Calculated properties

C2H6N10O2 (space group P-1, triclinic), 4 GPa; HSE06+D3(BJ); lowest optical phonon at the zone centre (negative if imaginary) 71.68 cm⁻¹
Ni10Au2In3Bi (space group Pmmm, orthorhombic); MACE-MPA-0 (machine-learned potential); lowest optical phonon at the zone centre (negative if imaginary) 32.23 cm⁻¹
Zn2HfSiO6 (space group R3, rhombohedral); SevenNet-0 (machine-learned potential); lowest optical phonon at the zone centre (negative if imaginary) -88.76 cm⁻¹
Na2PbMnP2O8 (space group P-3m1, trigonal); SevenNet-l3i5 (machine-learned potential); lowest optical phonon at the zone centre (negative if imaginary) -109.5 cm⁻¹
Pd4HgO8 (space group R-3m); SevenNet-l3i5 (machine-learned potential); lowest optical phonon at the zone centre (negative if imaginary) -40.64 cm⁻¹
PtTe2O8 (space group C2/m, monoclinic); rev-vdW-DF2; lowest optical phonon at the zone centre (negative if imaginary) 61.89 cm⁻¹
CaNiSi2 (space group P63/mmc, hexagonal); HSE06 hybrid DFT; lowest optical phonon at the zone centre (negative if imaginary) 84.11 cm⁻¹
Sc3Ru2Pt (space group P4/mmm, tetragonal); MACE-MPA-0 (machine-learned potential); lowest optical phonon at the zone centre (negative if imaginary) 84.92 cm⁻¹
GaAl4N5 (space group Imm2, orthorhombic); PET-OMAD-S (machine-learned potential); lowest optical phonon at the zone centre (negative if imaginary) 152.7 cm⁻¹
Rb2TiF5 (space group P4/mmm, tetragonal); SevenNet-l3i5 (machine-learned potential); lowest optical phonon at the zone centre (negative if imaginary) 32.88 cm⁻¹
WTiPt2 (space group Cmmm); EAM (force field); lowest optical phonon at the zone centre (negative if imaginary) 51.86 cm⁻¹
C20H14F4O4 (space group P-1); CHGNet 0.3.0+D3(BJ) (machine-learned potential) (remark: doubtful: it relaxed to a cell whose proportions differ from the given one's by over 8%); lowest optical phonon at the zone centre (negative if imaginary) 20.61 cm⁻¹
Au5Ni4 (space group C2/m, monoclinic); EAM (force field); lowest optical phonon at the zone centre (negative if imaginary) 49.28 cm⁻¹
ThCr2Si2-type BaCu2S2, uniaxially strained by -1.5% along [110]; r2SCAN meta-GGA (remark: doubtful: the differences between the cells may be largely numerical noise or rounding); lowest optical phonon at the zone centre (negative if imaginary) 72.60 cm⁻¹
La2Rh4CoBi3 (space group P-4m2, tetragonal); MACE-MPA-0 (machine-learned potential); lowest optical phonon at the zone centre (negative if imaginary) 34.58 cm⁻¹
Sc2PbZrO6 (space group R3, rhombohedral); SevenNet-l3i5+D3(BJ) (machine-learned potential); lowest optical phonon at the zone centre (negative if imaginary) 85.97 cm⁻¹